First-principles data

With PBEsol, we obtain for LaYScAlO6 (I-4) (remark: doubtful: the cell and its end members may not have kept one structure) an energy of mixing from LaYAl2O6 and LaYSc2O6 in the I-42m structure of -1.909 meV/atom.